DFT results

According to HSE06 on r2SCAN geometries, an O atom (bonded to 2 In and 1 Ga; 3.06 Å from the defect) at an O vacancy holding one H (charge -1; as H on metal; the missing O was bonded to 3 In and 1 Ga; nearest metals In at 1.6 Å, In at 1.8 Å, In at 2.2 Å, Zn at 3.5 Å and Ga at 3.6 Å) in am-InGaZnO4 (remark: such values missed their lab check; a learned potential made the glass; metals trap two of the electrons, and in HSE06 such forms are almost never as stable as charge +1) has an electric quadrupole coupling constant C_Q of the O-17 nucleus of 4.71 MHz.